First-principles data

## vacant Si site near the boundary between Si$_3$N$_4$ and a Si(001) substrate, 5.4 Å into the Si from interface 1, at a site bonded to 4 Si
HSE06 results
remark: one site in one model; one charge is only metastable; this method missed its lab check
E − E$_v$ of Si for the vertical +1 → 0 transition: 0.24 eV
E$_{rel}$ (q: +1 → 0, after the vertical transition): 0.37 eV
ΔQ = (Σ m$_i$ ΔR_i²)^½ between charge states +1 and 0: 5.0 amu^½ Å

## ZB InP, substitutional Na on the In site, net spin 0 μB at charge 0 and 1 μB at charge -1
r²SCAN results
remark: the spin is unsure; one charge would lose its carrier to a band; this method missed its lab check
acceptor ionization energy (0/-): -0.10 eV
(0/-) thermodynamic transition level below the conduction band edge: 1.13 eV

## otherwise adsorbate-free GaP(001)-2×4 with cation–anion mixed dimers, reaction AsH2C(CH3)3(g) + CH3* → AsHC(CH3)3* + CH4(g) (exchange with a surface group; the molecule's H atom bonds to the surface group's C atom, and the rest of the molecule stays on the surface) at a surface Ga atom, a neighbouring P bears H, 2.36 nm² cell
rev-vdW-DF2//r2SCAN+rVV10 results
remark: not checked against measurements
pre-reaction adsorption energy (negative = energetically favorable): -0.86 eV
reaction energy after byproduct desorption, relative to the separated reactants: -1.12 eV
ΔE (separated reactants → adsorbed products, before desorption): -1.23 eV
desorption energy of the gas-phase product: 0.11 eV

## β-Si$_3$N$_4$(0001) functionalized with 6.0 NH$_2$ and 6.0 NH per square nanometer, reaction N-H* + B(NMe2)3 → N-B(NMe2)2* + HNMe2 (first ligand exchange), 1.50 nm² cell
HSE06-D3(BJ)//r2SCAN+rVV10 results
remark: not checked against measurements
pre-reaction adsorption energy (negative = energetically favorable): -0.77 eV
reaction energy after byproduct desorption, relative to the separated reactants: -0.12 eV
ΔE (separated reactants → adsorbed products, before desorption): -0.46 eV
desorption energy of the gas-phase product: 0.35 eV

## Al_Si near the nitrided SiO$_2$/4H-SiC(11$\bar{2}$0) interface, 2.1 Å into the 4H-SiC from interface 1
HISS results
remark: one site in one model; the same calculation in HSE06 missed its lab check
(0/-1) charge transition level above the VBM of 4H-SiC: 0.47 eV

## reaction HI* → H* + I* on Ru(0001) precovered with 1.3 dmbd per nm², 1.59 nm² cell, dmbd: 2,3-dimethylbutadiene
harmonic transition-state theory on RPBE//rev-vdW-DF2 results
lg(k$_{fwd}$/s⁻¹) at 200 °C: 10.7
lg(k$_{fwd}$/s⁻¹) at 300 °C: 11.1
lg(k$_{fwd}$/s⁻¹) at 400 °C: 11.4
log10(k$_{rev}$/s⁻¹) at 300 °C, per site at unit coverages: -8.0

## gas-phase dissociative electron attachment e⁻ + HiPr-fmd → CH3CHNHCHNCH(CH3)2⁻ + CH3, parent molecule: N,N'-diisopropylformamidine
CCSD(T)//ωB97X-D3(BJ) results
remark: not checked against measurements
thermodynamic threshold (T = 0 K): 3.25 eV

## HfZrO4 (space group Pc), La on Hf's site next to Sc on Hf's site, polar orthorhombic phase, Hf and Zr in alternate (001) planes, charge -1, spin 1/2, about C1 symmetry, nucleus: O with 2 Hf at 2.05 to 2.15 Å and 1 Zr at 2.15 Å, 4.55 Å from the atom with the most spin
DD-PBE0 on HSE06 geometries results
remark: this charge is never the stable one
isotropic hyperfine parameter a for ¹⁷O: -4.06 MHz
¹⁷O anisotropic HFCC A$_{aniso}$ (A∥ = A$_{iso}$ + 2A_aniso): -4.49 MHz
¹⁷O quadrupole coupling constant: 1.50 MHz
integrated spin magnetization in the atom's Voronoi volume: 0.025 electrons

## O-site Cl in amorphous In-Ga mixed oxide ([In]:[Ga] = 1:2), mean over sites
r2SCAN + transition-state theory results
remark: a learned potential made the glass; not checked against measurements; a lower hop is often missed; one hop doesn't show how mobile it is
log10 k$_{hop}$ for Cl relocating by its lowest-barrier hop, k in s⁻¹, q = +1, 100 °C: -12.0
log10 k$_{hop}$ for Cl relocating by its lowest-barrier hop, k in s⁻¹, q = +1, 250 °C: -4.6
log10 k$_{hop}$ for Cl relocating by its lowest-barrier hop, k in s⁻¹, q = +1, 400 °C: -0.5

## amorphous Ga-Zn mixed oxide with a molar Ga-to-Zn ratio of 1:2, Zn atom (bonded to 4 O; 3.65 Å from the defect) at an O vacancy with one H 4.0 Å away (charge -1; as H on metal; the missing O was bonded to 1 Ga and 2 Zn; the metals nearest to the vacant site are Zn at 1.4 Å, Zn at 1.7 Å, Ga at 2.1 Å, Ga at 3.1 Å and Zn at 3.2 Å)
HSE06 on r2SCAN geometries results
remark: such values missed their lab check; a learned potential made the glass; metals trap two of the electrons, and in HSE06 such forms are almost never as stable as charge +1
⁶⁷Zn NMR quadrupolar coupling parameter C_Q: 19.8 MHz

## c-In$_2$O$_3$, interstitial F next to substitutional Zr on the In site, charge 0, on the In site with 6 O at 2.13 to 2.23 Å, atom: Zr with 6 O at 2.07 to 2.21 Å and 1 F at 2.12 Å, part of the defect
r2SCAN ΔSCF results
remark: such values missed their lab check, which had only other elements
Zr 3d XPS chemical shift vs. Zr on the In site (q = +1): -0.31 eV
initial-state Zr 3d binding-energy shift with respect to the Zr_In defect with charge +1: -0.33 eV
final-state screening term in ΔE$_B$(Zr 3d) relative to Zr_In(q = +1): 0.02 eV

## bare Al(111) substrate, ordered monolayer of the phosphonic acid C12H27O3P (R-PO(OH)2 → RPO3H* + ½ H2, R = dodecyl), 3.63 molecules per nm², 1 per cell
r2SCAN+rVV10 on rev-vdW-DF2 geometries results
remark: not checked against measurements; a thicker slab binds a little more weakly
ΔE$_{rxn}$ per molecule (vs uncoated surface + gas, negative if favourable): -3.44 eV